Within HSE06 on r²SCAN+rVV10 geometries, AlN, layered hexagonal, buckling suppressed by constraint, cation-site dopants Mg (16.7%) and Hf (16.7%) (wz (0001) in-plane lattice, ε_∥ = -1%, 1 SQS, Al32Mg8Hf8N48) (remark: not checked against measurements) is found to have an energy relative to the wurtzite film of 325.6 meV per formula unit. Within DFT (LDA), AlN, layered hexagonal, buckling suppressed by constraint, cation-site dopants Mg (8.33%) and Hf (8.33%) (wz (0001) in-plane lattice, ε_∥ = +3%, 1 SQS, Al40Mg4Hf4N48) (remark: not checked against measurements) is found to have an energy relative to the wurtzite film of 101.9 meV per formula unit. Within HSE06 on r²SCAN+rVV10 geometries, layered hexagonal (held flat) GaN with Mg on 8.33% of the cation sites and Si on 8.33% of the cation sites (clamped to the wurtzite phase's (0001) plane at 0% biaxial strain, one quasi-random Ga40Mg4Si4N48 cell) (remark: not checked against measurements) is found to have an energy relative to the wurtzite film of 547.2 meV per formula unit. Within DFT (LDA), held-flat layered hexagonal AlN with O on the anion sublattice (6.25% of sites) and compensating vacancies on the cation sublattice (2.08% of sites) (clamped to the wurtzite phase's (0001) plane at +2% biaxial strain, Al47N45O3 cell) (remark: not checked against measurements) is found to have an energy relative to the wurtzite film of 228.4 meV per formula unit. layered hexagonal (held flat) AlN with Ca on 8.33% of the cation sites and Zr on 8.33% of the cation sites (clamped to the wurtzite phase's (0001) plane at +1% biaxial strain, one quasi-random Al40Ca4Zr4N48 cell) was studied in DFT-PBEsol (remark: not checked against measurements), where its energy relative to the wurtzite film equals 255.8 meV per formula unit. Within DFT (LDA), GaN, layered hexagonal, buckling suppressed by constraint, cation-site dopants Mg (8.33%) and Zr (8.33%) (wz (0001) in-plane lattice, ε_∥ = -2%, 1 SQS, Ga40Mg4Zr4N48) (remark: not checked against measurements) is found to have an energy relative to the wurtzite film of 543.5 meV per formula unit. GaN, layered hexagonal, buckling suppressed by constraint, cation-site dopants Zn (16.7%) and Zr (16.7%) (wz (0001) in-plane lattice, ε_∥ = -2%, 1 SQS, Ga32Zn8Zr8N48) was studied in DFT-r2SCAN (remark: not checked against measurements), where its energy relative to the wurtzite film equals 449.2 meV per formula unit. Within HSE06 on r²SCAN+rVV10 geometries, layered hexagonal (held flat) GaN with In on 16.7% of the cation sites (clamped to the wurtzite phase's (0001) plane at -1% biaxial strain, one quasi-random Ga40In8N48 cell) (remark: not checked against measurements) is found to have an energy relative to the wurtzite film of 596.7 meV per formula unit. AlN, layered hexagonal, buckling suppressed by constraint, cation-site dopants Zn (16.7%) and Ti (16.7%) (wz (0001) in-plane lattice, ε_∥ = -2%, 1 SQS, Al32Zn8Ti8N48) was studied in DFT (LDA) (remark: not checked against measurements), where its energy relative to the wurtzite film equals 453.7 meV per formula unit. Within r²SCAN+rVV10, AlN, layered hexagonal, buckling suppressed by constraint, cation-site dopants Ca (16.7%) and Hf (16.7%) (wz (0001) in-plane lattice, ε_∥ = -2%, 1 SQS, Al32Ca8Hf8N48) (remark: not checked against measurements) is found to have an energy relative to the wurtzite film of 437.2 meV per formula unit. Within DFT-PBEsol, layered hexagonal (held flat) AlN with Ca on 8.33% of the cation sites and Ti on 8.33% of the cation sites (clamped to the wurtzite phase's (0001) plane at +2% biaxial strain, one quasi-random Al40Ca4Ti4N48 cell) (remark: not checked against measurements) is found to have an energy relative to the wurtzite film of 192.7 meV per formula unit.